Computed values

1. Mg2Pt (I4/mcm, No. 140): DFT-r2SCAN (remark: doubtful) density of states N(E) averaged over approximately EF ± 0.2 eV 0.175 states/eV per atom